amorphous InGaZnO4 generated with a cooling rate of 270 K/ps, O atom (bonded to 3 In and 1 Zn at 1.97 to 2.32 Å), pristine, quenched model 4; HSE06 on r2SCAN geometries (remark: such values missed their lab check; a learned potential made the glass); quadrupole coupling C_Q of ¹⁷O: 2.33 MHz